| crystal | system | theory | isotropic on-site force constant of Pb [eV/Å²] |
|---|---|---|---|
| indium monophosphide | substitutional Pb on the In site (PbIn), net charge +1 e | GGA-PBEsol | 9.2 |